Calculations on the complex formed between WF6 and Si(NH2)4 in the gas phase before they react to yield W(NH2)F5 and SiF(NH2)3 (singlet; second reactant: a molecular model of an amino group; surface modeled: silicon nitride) with PW6B95-D3(BJ)//ωB97X-D3(BJ) (remark: not checked against measurements) yield a H − H(separated reactants) at 298 K of -54.5 kJ mol⁻¹.